clean Si(111)-2×2 with adatoms, reaction SiH3CH3(g) → SiH3* + CH3* (dissociative adsorption; SiH3 goes to the Si rest atom and CH3 to the Si adatom) at an adatom and the nearest rest atom (bare Si and bare Si), 1.54 nm² cell / RPBE//r2SCAN+rVV10 (remark: r2SCAN+rVV10 missed its lab check on barriers) / activation barrier (from the adsorbed state) 1.28 eV / transition-state energy (relative to the separated reactants) 1.41 eV / reverse barrier 2.79 eV / overall barrier (largest rise from any state to a later one) 1.41 eV
a-SiO2 with 1.4 free OH/nm², ligand transfer O* + TiF4 → O-TiF3* + F*, which hands F to a top Si atom (originally bonded to 4 O), 1.45 nm² slab cell / ωB97M-V//r2SCAN+rVV10 (remark: not checked against measurements; a higher saddle may lie on the way; one patch of a glass that a learned potential made; the barrier may be largely the molecule's release from another site; the site is in a strained three-membered ring; the surface is metastable, as it has a lower form) / activation barrier (from the adsorbed state) 0.69 eV / transition-state energy (relative to the separated reactants) -0.25 eV / reverse barrier 1.72 eV